formula, space group, case, theory, result
SnNb2Ta, P-4m2, -, "Eliashberg theory (on r²SCAN's linear response, with PBEsol's spin-orbit correction)", "clean-limit coherence length 5 nm; electron–phonon coupling constant times mean square phonon energy (r2SCAN, including any spin–orbit correction) 356 meV²; ω_log (r2SCAN, with any SOC correction) 11.5 meV"
NiSb3, Im-3, spin-orbit: if heavy, "Eliashberg theory (on r²SCAN's linear response, with PBEsol's spin-orbit correction)", "clean-limit coherence length 1067 nm; electron–phonon coupling constant times mean square phonon energy (r2SCAN, including any spin–orbit correction) 94 meV²"